1. BaNb2O6 (C2/m), (010) surface, 7.8 Å film: DFT-LDA (remark: doubtful: it includes the strain energy of another functional's geometry) surface energy σ 0.83 J/m2
2. Ag2S2O7 (silver(I) disulfate) (P-1), substitutional Au on the Ag site (5-fold site), 1 in 8: RS-DDH+SOC calculated largest energy gap near the Fermi level 5.175 eV, calculated highest occupied to lowest unoccupied eigenvalue gap 5.175 eV